First-principles data

the transition state of the gas-phase protolysis SiHCl3 + (CH3)3CNH2 → SiHCl2NHC(CH3)3 + HCl, singlet path by ωB97X-D3(BJ) => Si-Cl distance (breaking bond) 3.00 Å, Si-Cl Mayer bond order (breaking bond) 0.24, H-N distance (breaking bond) 1.10 Å, H-N Mayer bond order (breaking bond) 0.69, Si-N distance (forming bond) 1.82 Å, Si-N Mayer bond order (forming bond) 0.89